1. polar orthorhombic Hf<sub>0.5</sub>Zr<sub>0.5</sub>O<sub>2</sub> (space group Pca2_1) with 6.25% of the cations replaced by Y and 6.25% by P, cell and ions relaxed to zero stress, single Hf<sub>14</sub>Zr<sub>14</sub>Y<sub>2</sub>P<sub>2</sub>O<sub>64</sub> SQS cell, single-domain state, 1 along the long axis, 3 along P measured from the fluorite phase: r²SCAN (remark: not checked against measurements) C44 77 GPa, C55 61 GPa, C66 94 GPa
2. Pca2₁ Hf<sub>0.75</sub>Zr<sub>0.25</sub>O<sub>2</sub> with 6.25% Si on the cation sites, cell and ions relaxed to zero stress, single Hf<sub>23</sub>Zr<sub>7</sub>Si<sub>2</sub>O<sub>64</sub> SQS cell, single-domain state, 1 along the long axis, 3 along P measured from the fluorite phase: r²SCAN+rVV10 (remark: not checked against measurements) C44 86 GPa, C55 46 GPa, C66 103 GPa